DFT results

- Co2NiSi6 (Immm), (100) surface, 3.8 Å film: DFT (PBEsol) density of states within about 0.2 eV of the Fermi level 0.517 states/eV per atom
- Sn3Si3N8 (Pm), Al substituting for Si (site 2 of 3), 1 in 6: WC (remark: doubtful: the moment doesn't fit the electron count, so bands are partly filled on this k-mesh) net spin moment of the cell 0.774 μB, largest spin moment on one atom 0.143 μB
- orthorhombic intermetallic GaAl3 (Cmmm), silicon-on-aluminum substitution (next to 8 Al and 4 Ga), site fraction 1/24: SevenNet-0 (machine-learned potential) substitution energy 0.4 eV
- A15 triniobium aluminide (Pm-3n), tungsten-on-niobium substitution, site fraction 1/24: DFT (PBE) density of states within about 0.4 eV of the Fermi level 1.228 states/eV per atom
- InGaSbAs (R3m): DFT (PBE) formation energy -0.1 eV per atom
- hexagonal dilithium peroxide (P6_3/mmc), sulfur-on-oxygen substitution, site fraction 1/16: SevenNet-l3i5 (machine-learned potential) substitution energy 1.4 eV
- MgZnSc4O8 (F-43m): SevenNet-l3i5 (machine-learned potential) Poisson's ratio (Hill average) 0.293, longitudinal speed of sound in a polycrystal 7.745 km/s, transverse speed of sound in a polycrystal 4.192 km/s, elastic Debye temperature 604.6 K
- orthorhombic cadmium antimonide (CdSb2) (Pna2_1), (100) facet, 5.7 Å thick film: PBE+D3(BJ) theoretical smallest direct gap 1.385 eV